Calculated properties

Within HSE06, a substitutional rhodium impurity at the aluminum site (Rh_Al) in purple plague (AuAl2) (1-in-32 replacement) (remark: doubtful) is found to have a substitutional energy of 0.77 eV. Within PBEsol, a neutral aluminum monovacancy (V_Al) in NbRh2Al (space group P4/mmm) (32-atom supercell, referenced to the pure elements) is found to have a defect formation energy of 3.80 eV. A neutral hafnium monovacancy (V_Hf) in a sheet of Hf2TaSe6 (27 atoms per supercell) was studied in vdW-DF-cx (remark: doubtful), where its workfunction equals 5.74 eV. Within PBEsol, Y2RuCo (space group P4/mmm) is found to have an electronic density of states near the Fermi level (within about 0.4 eV) of 0.827 states/eV per atom. A neutral Ni vacancy (next to 6 Ag and 6 Ni) in Ni7Ag2 (space group P-31m) (27-atom cell, Ni-rich) was studied in HSE06 (remark: doubtful: it includes the strain energy of another functional's geometry), where its defect formation energy equals 0.28 eV. BaSr3Ca4Sn4 (space group Pm) was studied in PBEsol (remark: doubtful: the gap is so narrow that the bands may be inverted), where its electron effective mass m* equals 0.17 m₀. Within r2SCAN, BeZnGe2As4(100) (space group I-42m) (11.1-Å-thick slab) is found to have a γ_surf of 1.04 J/m^2. Within LDA, HfPdIn(10-10) (space group P-62m) (6.6-Å-thick slab) is found to have a workfunction of 4.09 eV.